First-principles data

- AuAlTe2 (I-42d): LAK theoretical VBM–CBM gap 0.6 eV
- hexagonal-diamond Ge (P6₃/mmc): r2SCANh theoretical VBM–CBM gap 0.5 eV
- PtPd₃ (R-3m): r2SCAN volume 15 Å^3/atom
- hexagonal TaB₂: r2SCAN D_calc 12.30 g/cc, mean distance to the closest neighbouring atom 2.000 angstrom, unit-cell edge length a 3.091 angstrom, lattice constant c 3.304 angstrom, avg. distance from Ta to its 12 NNs 2.432 angstrom [experiment: density = 12.6 g/cm³ (298 K), a = 3.078 Å (hexagonal)]
- MgAg₂SiS₄ (I-42m): PBEsol electron effective mass 0.22 m₀
- In2Ti2O7 (C2/m), -2% biaxial strain in the (001) plane: PBEsol+DMFT theoretical VBM–CBM gap 4.6 eV
- Cr₃N (P-6m2): r2SCAN-L DOS near E_F (about ±0.2 eV) 1.162 states/eV per atom, mean magnitude of the group velocity on the Fermi surface 1.853 10⁵ m/s, degree of spin polarisation around E_F -15.79 %, maximum local spin moment 0.632 μ_B
- AuZn₅ (P-62m), P = 10 GPa: LDA volume 13 Å^3/atom